{"compound": "Si", "system": "N_Si-Zn_Si associate, charge 0, spin 1/2, about Cs symmetry, nucleus: Si with 3 Si at 2.32 to 2.36 Å and 1 Zn at 2.48 Å, with the most spin, mean of 2 alike", "method": "PBEsol on HSE06 geometries", "remark": "the isotropic part lacks core polarization", "isotropic ²⁹Si hyperfine coupling a [MHz]": -49.6, "axial ²⁹Si hyperfine coupling b (A∥ = a + 2b) [MHz]": -14.1}